A carbon–zirconium defect pair (C$_\text{O}$–Zr$_\text{Al}$) in α-alumina (charge 0, spin 1/2, about C1 symmetry, nucleus: O with 4 Al at 1.86 to 1.97 Å, 2.63 Å from the atom with the most spin) was studied in HSE, where its p contribution to the site's PAW-sphere spin magnetisation equals 0.024 electrons. A scandium–vacancy defect pair (Sc$_\text{Zr}$–V$_\text{O}$) in monoclinic zirconia (P2$_{1}$/c) (charge 0, spin 1/2, on the O site with 3 Zr at a mean 2.09 Å, about C1 symmetry, nucleus: O with 3 Zr at 2.11 to 2.30 Å and 1 Sc at 2.22 Å, 4.44 Å from the atom with the most spin) was studied in HSE, where its p contribution to the site's PAW-sphere spin magnetisation equals 0.013 electrons. A substitutional bromine impurity at the oxygen site in monoclinic gallium oxide (charge +2, spin 1/2, on the O site with 3 Ga at a mean 1.91 Å, about C1 symmetry, nucleus: O with 3 Ga at 1.93 to 2.16 Å, with the most spin) was studied in HSE (remark: this charge is never the stable one), where its p contribution to the site's PAW-sphere spin magnetisation equals 0.545 electrons. Within HSE, Li on Al's site next to a vacancy of N in wurtzite AlN (P63mc) (charge -2, spin 1/2, about Cs symmetry, nucleus: N with 4 Al at 1.86 to 1.94 Å, 4.79 Å from the atom with the most spin, mean of 2 alike) is found to have a p contribution to the site's PAW-sphere spin magnetisation of 0.024 electrons. A carbon–strontium defect pair (C$_\text{O}$–Sr$_\text{Hf}$) in monoclinic hafnium oxide (charge -1, spin 1/2, on the O site with 3 Hf at a mean 2.08 Å, about C1 symmetry, nucleus: O with 1 C at 1.47 Å and 3 Hf at 2.19 to 2.24 Å, 1.47 Å from the atom with the most spin) was studied in HSE, where its p contribution to the site's PAW-sphere spin magnetisation equals 0.040 electrons.